First-principles data

- (101̄0)-oriented 2H-AuAlO₂ surface, film 7.6 angstroms in thickness: HSE06@PBE theoretical band gap 1.1 eV
- copper monochloride (CuCl), (110) thin film, ≈9 Å thick, Cl → Br substitution at the outermost Cl sites: PBE+D3(BJ) theoretical smallest direct gap 1.125 eV